DFT results

In dangling bond (backed by two As and two O) with added H near the interface of Al2O3 on In-terminated InAs(001), 1.0 Å into the InAs from interface 1, its upper cation-terminated (001) face against Al₂O₃ | HISS (remark: one site in one model; shallow levels aren't counted; a lower structure may be missing; a form with H as a separate proton is probably lower) | stable charge across the gap of InAs 0.00 e